DFT results

amorphous LaAlO3, reaction Al-O + H2 → Al-H + H-O of one molecule with one Al-O bond, at one 1.78 Å bond picked as typical, with the attacked Al bonded to 4 O, and the leaving O to 2 Al and 1 La at angles of 114° and 122° to the bond / r2SCAN+rVV10 (remark: barely checked against measurements; a learned potential made the glass; other bonds change too; probably about 0.2 eV too low, to judge by coupled cluster on molecules; the search is unsure in glasses with a metal; includes the molecule's move from another atom, where it may react more easily) / activation barrier (from the molecule's lowest state beside the bond): 2.01 eV
otherwise bare InAs(110), reaction CH3* + H* → CH4(g) (recombinative desorption) at two top atoms that face each other across a trough (In-CH3 and As-H), 1.57 nm² supercell / rev-vdW-DF2//r2SCAN+rVV10 (remark: r2SCAN+rVV10 missed its lab check on barriers) / activation barrier: 0.87 eV / reverse barrier (from the adsorbed products): 1.87 eV
amorphous SiO2 surface with an OH density of 4.1 nm⁻², reaction O-H* + O-SiHMe2* → (O)2SiMe2* + H2 (later ligand exchange; following O-H* + SiH2Me2 → O-SiHMe2* + H2; the grafted Si is bonded to one O of the surface), 1.45 nm² supercell / r2SCAN+rVV10 (remark: this method missed its lab check on barriers; one patch of a glass that a learned potential made) / activation barrier: 1.57 eV / reverse barrier (from the adsorbed products): 2.24 eV
β-Si3N4(0001) with NH2 at 6.0 × 10¹⁴ cm⁻² and NH at 6.0 × 10¹⁴ cm⁻², reaction N-H* + W(NtBu)2(NMe2)2 → N-W(NtBu)(NHtBu)(NMe2)2* (addition across a double bond), cell area 1.50 nm² / HSE06-D3(BJ)//r2SCAN+rVV10 (remark: not checked against measurements) / activation barrier (from the adsorbed state): 1.98 eV / transition-state energy (relative to the separated reactants): 1.05 eV / reverse barrier: 1.05 eV / overall barrier (largest rise from any state to a later one): 1.98 eV
hydroxyl-covered α-Al2O3(0001) surface bearing 15.3 bridging OH groups nm⁻², reaction O-AlMeCl* + O3 → O-AlCl(CH2-OOOH)* (oxidant's insertion; following O-H* + AlMe2Cl → O-AlMeCl* + CH4; the grafted Al is bonded to one O and two OH of the surface), 1.37 nm² supercell / HSE06-D3(BJ)//r2SCAN+rVV10 (remark: not checked against measurements; a barrierless path may exist; one determinant describes ozone poorly) / activation barrier (from the adsorbed state): 0.19 eV / transition-state energy (relative to the separated reactants): 0.08 eV / reverse barrier: 2.40 eV / overall barrier (largest rise from any state to a later one): 0.19 eV
α-phase AlF3(11-20), ligand transfer F* + SiHCl(CH3)2 → Cl* + SiHF(CH3)2, which hands Cl to a top Al atom (originally bonded to 5 F), 1.39 nm² supercell / HSE06-D3(BJ)//r2SCAN+rVV10 (remark: r2SCAN+rVV10 missed its lab check on barriers; a lower path may exist) / activation barrier (from the adsorbed state): 0.83 eV / transition-state energy (relative to the separated reactants): -0.19 eV / reverse barrier (from the adsorbed products): 0.48 eV
OH-terminated amorphous InGaZnO4 (6.9 OH nm⁻²), reaction O-H* + ZrCp(NMe2)3 → O-Zr(C5H5)(NMe2)2* + HNMe2 (first ligand exchange), cell area 1.16 nm² / r2SCAN+rVV10 (remark: this method missed its lab check on barriers; a barrierless path may exist; a higher saddle may lie on the way; one patch of a glass that a learned potential made) / activation barrier (from the adsorbed state): 1.21 eV / transition-state energy (relative to the separated reactants): -1.43 eV / reverse barrier (from the adsorbed products): 0.73 eV / overall barrier (largest rise from any state to a later one, desorption included): 1.21 eV
germanium (100)-(2×1) surface, dimer dangling bonds each saturated by one H, reaction Ge-H* + ZrCp(NMe2)3 → Ge-Zr(C5H5)(NMe2)2* + HNMe2 (ligand exchange on a hydrogen-ended surface), 1.28 nm² supercell / HSE06-D3(BJ)//r2SCAN+rVV10 (remark: not checked against measurements; a lower path may exist) / activation barrier (from the adsorbed state): 0.26 eV / transition-state energy (relative to the separated reactants): -0.57 eV / reverse barrier (from the adsorbed products): 0.81 eV / overall barrier (largest rise from any state to a later one, desorption included): 0.44 eV
otherwise clean AlAs(001)-c(4×4)β, reaction C2H5* → H* + C2H4(g) (β-hydride elimination; the group's β H atom goes to the As atom that bore the alkyl) at the two atoms of one dimer (As-C2H5 and bare As), the dimer is the middle one of its block, 1.28 nm² cell / r2SCAN+rVV10 (remark: not checked against measurements; other bonds change too; the surface rearranged as it relaxed) / activation barrier (from the start of the path): 1.87 eV / reverse barrier (from the adsorbed products): 0.55 eV
clean GaP(110), reaction Sb(CH3)3(g) → Sb(CH3)2* + CH3* (dissociative adsorption; Sb(CH3)2 goes to the P atom and CH3 to the Ga atom) at two bonded surface atoms (bare Ga and bare P), 1.25 nm² cell / rev-vdW-DF2//r2SCAN+rVV10 (remark: r2SCAN+rVV10 missed its lab check on barriers; a higher saddle may lie on the way) / activation barrier (from the adsorbed state): 1.64 eV / transition-state energy (relative to the separated reactants): 0.56 eV / reverse barrier: 1.94 eV
hydroxylated β-Ga2O3(010), with 5.8 terminal OH and 5.8 bridging OH per nm², reaction O-Ga(NMe2)2* + H2O → O-Ga(NMe2)(OH)* + HNMe2 (co-reactant's ligand exchange; following O-H* + Ga(NMe2)3 → O-Ga(NMe2)2* + HNMe2; the grafted Ga is bonded to one O and one OH of the surface), 1.37 nm² cell / r2SCAN+rVV10 (remark: this method missed its lab check on barriers; a higher saddle may lie on the way; the saddle covers only a later part of the step) / activation barrier (from the adsorbed state): 0.62 eV / transition-state energy (relative to the separated reactants): -0.38 eV
Ru(10-10) with 1.1 O per nm² on its terrace, etch step *RuO3 + *O → RuO4(g) (the Ru is an adatom, and takes O from the terrace), 0.92 nm² cell / rev-vdW-DF2//r2SCAN+rVV10 (remark: not checked against measurements; a higher saddle may lie on the way; its electronic state is in doubt; r2SCAN+rVV10's magnetism here may be an artefact; the saddle may be that of another motion) / activation barrier: 0.66 eV / reverse barrier (from the adsorbed products): 0.54 eV / overall barrier (largest rise from any state to a later one, desorption included): 7.25 eV
MgF2(110), ligand transfer F* + AlCl(CH3)2 → Cl* + AlF(CH3)2, which hands Cl to a top Mg atom (originally bonded to 5 F), 1.58 nm² cell / RPBE//r2SCAN+rVV10 (remark: r2SCAN+rVV10 missed its lab check on barriers; no saddle was found; the ligand ends on another atom) / activation barrier (from the adsorbed state): 1.19 eV
amorphous CaMgSi2O6, reaction Si-O + NH3 → Si-NH2 + H-O of one molecule with one Si-O bond, at the bond with the lowest transition state found / r2SCAN on r2SCAN+rVV10 geometries (remark: barely checked against measurements; a learned potential made the glass; probably about 0.2 eV too low, to judge by coupled cluster on molecules; the search is unsure in glasses with a metal; includes the molecule's move from another atom, where it may react more easily) / activation barrier (from the molecule's lowest state beside the bond): 0.62 eV
amorphous Si2N2O terminated with 1.7 NH2, 3.4 OH and 3.4 NH groups per nm², etch step (*N)(*O)2SiF + HF(g) → (*N)(*O)SiF2 + *OH (HF breaking the Si-O back bond), at the reacting Si, whose initial neighbours F, O, O and N sit at 1.59, 1.62, 1.62 and 1.70 Å, with cleavage of the 1.62 Å bond, lateral cell area 1.18 nm² / HSE06-D3(BJ)//r2SCAN+rVV10 (remark: r2SCAN+rVV10 missed its lab check on barriers; a higher saddle may lie on the way; its edge-sharing tetrahedra may be unusually reactive; one patch of a glass that a learned potential made; one site of one small amorphous model; the surface is metastable, as it has a lower form) / activation barrier (from the adsorbed state): 1.20 eV / transition-state energy (relative to the separated reactants): 0.45 eV / reverse barrier: 0.76 eV
amorphous HfSiO4, reaction Hf-O + CH3OH → Hf-OCH3 + H-O of one molecule with one Hf-O bond, at one 2.02 Å bond picked as typical, with the attacked Hf bonded to 6 O, and the leaving O to 3 Hf at angles of 113° and 147° to the bond / PBE0-D3(BJ) on r2SCAN+rVV10 geometries (remark: barely checked against measurements; a learned potential made the glass; other bonds change too; probably about 0.2 eV too low, to judge by coupled cluster on molecules; the search is unsure in glasses with a metal; includes the molecule's move from another atom, where it may react more easily; the attacked bond doesn't fully break) / activation barrier (from the molecule's lowest state beside the bond): 0.78 eV
H-terminated 2×1 surface of 3C-SiC(001), reaction SiCl2(g) + H* → SiHCl2* (insertion in a surface bond) at a surface Si atom, 1.52 nm² supercell / r2SCAN+rVV10 (remark: not checked against measurements) / activation barrier (from the adsorbed state): 0.53 eV / transition-state energy (relative to the separated reactants): 0.08 eV / reverse barrier: 1.81 eV / overall barrier (largest rise from any state to a later one): 0.53 eV
bare Rh(111), reaction SiMe3* → SiMe2* + Me* (further dissociation; following SiMe3(NMe2) → SiMe3* + NMe2*; the grafted Si is bonded to one Rh of the surface), 0.99 nm² cell / r2SCAN+rVV10 (remark: not checked against measurements; r2SCAN+rVV10's magnetism here may be an artefact) / activation barrier: 0.08 eV / reverse barrier: 0.24 eV
adsorbate-free WC(0001) ending in a top layer of W, etch step CH3Cl(g) → CH3 (on 3 W) + Cl (on 3 W) (CH3Cl breaking its C-Cl bond), 0.88 nm² supercell / RPBE//r2SCAN+rVV10 (remark: not checked against measurements) / activation barrier (from the adsorbed state): 0.34 eV / transition-state energy (relative to the separated reactants): 0.29 eV / reverse barrier: 2.86 eV
amorphous GaF3 model, ligand transfer F* + SiHCl(CH3)2 → Cl* + SiHF(CH3)2, which hands Cl to a top Ga atom (originally bonded to 5 F), 1.39 nm² supercell / r2SCAN+rVV10 (remark: this method missed its lab check on barriers; one site of one small amorphous model) / activation barrier (from the adsorbed state): 0.27 eV / transition-state energy (relative to the separated reactants): -0.38 eV / reverse barrier (from the adsorbed products): 0.93 eV
W(110) with 0.9 F/nm² on the terrace, etch step *WO2F + *F → WO2F2(g) (the W is an adatom, and takes F from the terrace), 1.13 nm² supercell / r2SCAN+rVV10 (remark: not checked against measurements; a higher saddle may lie on the way; the saddle may be that of another motion) / activation barrier: 0.24 eV / reverse barrier (from the adsorbed products): 0.26 eV / overall barrier (largest rise from any state to a later one, desorption included): 4.39 eV
LaF3(0001), ligand transfer F* + BBr3 → Br* + BFBr2, which hands Br to a top La atom (originally bonded to 9 F), 1.33 nm² cell / RPBE//r2SCAN+rVV10 (remark: r2SCAN+rVV10 missed its lab check on barriers; a lower path may exist) / activation barrier (from the adsorbed state): 0.32 eV / transition-state energy (relative to the separated reactants): 0.24 eV / reverse barrier (from the adsorbed products): 0.92 eV
TiN(100) surface, no adsorbates or surface termination groups, reaction Zr(NMe2)4 → Zr(NMe2)3* + NMe2* (dissociative adsorption), 1.16 nm² supercell / r2SCAN+rVV10 (remark: this method missed its lab check on barriers; crowded by its periodic images; its electronic state is in doubt) / activation barrier (from the adsorbed state): 1.15 eV / transition-state energy (relative to the separated reactants): -2.04 eV / reverse barrier: 0.61 eV / overall barrier (largest rise from any state to a later one): 1.15 eV
3/4-ML Cl-covered GaN(0001) (ML = one Cl per top Ga), ligand transfer Cl* + HCOOH → HCOO* + HCl, which hands HCOO to a top Ga atom (originally bonded to 3 N and 2 Cl), 1.05 nm² supercell / HSE06-D3(BJ)//r2SCAN+rVV10 (remark: r2SCAN+rVV10 missed its lab check on barriers; a higher saddle may lie on the way; the polar slab has an unscreened field) / activation barrier (from the adsorbed state): 1.34 eV / transition-state energy (relative to the separated reactants): 0.58 eV